DFT results

CdI2-type FeI2, atomically thin sheet, 1 layer by r2SCAN meta-GGA => E_vac − E_F 5.07 eV